Calculated properties

According to finite-field PBEsol, those unreacted O-H bonds that were held in place (2 per cell) around the step O-Ru(C5H5)* + HCOOH → O-Ru(O2CH)* + CpH (earlier: RuCp2 binds at O-H and loses Cp as CpH) on alpha-cristobalite SiO₂ (101) surface carrying 4.9 × 10¹⁴ single silanols/cm² (1.6 nm² per periodic cell) (remark: not checked against measurements; the product may have lower forms; each bond is taken as a local mode) has an integrated molar absorption coefficient summed over their IR stretching bands (after the step, field normal to the surface) of 10 km/mol.